When CaTiO3 (perovskite, 8 f.u. cell, 6 Sn in place of Ti) (one quasi-random cell, stress-free) is calculated with HSE06 on r²SCAN+rVV10 geometries (remark: not checked against measurements), the total energy relative to the perovskite end members (0.25 CaTiO3 + 0.75 CaSnO3) is 32.5 meV per formula unit.